amorphous InGaZnO4 (a-InGaZnO4), O atom (bonded to 1 In, 2 Ga and 1 Zn; 2.98 Å from the defect) at an O vacancy holding one H (charge -1; as H on metal; the missing O was bonded to 2 Ga and 1 Zn; nearest metals Ga at 1.6 Å, Zn at 1.6 Å, Ga at 1.9 Å, Zn at 3.6 Å and Ga at 3.8 Å) | HSE06 on r2SCAN geometries (remark: such values missed their lab check; a learned potential made the glass; metals trap two of the electrons, and in HSE06 such forms are almost never as stable as charge +1; includes a lasting rearrangement of the glass) | nuclear quadrupole coupling constant C_Q of ¹⁷O: 3.58 MHz